DFT results

monoclinic Sc₂Hf₃Co₂ (space group C2/m, monoclinic)
functional: r2SCAN meta-GGA
elastic constant C44: 54.3 GPa
elastic constant C55: 45.2 GPa
elastic constant C66: 57.6 GPa
elastic constant C15: -1.6 GPa
elastic constant C25: 4.7 GPa
elastic constant C35: 4.1 GPa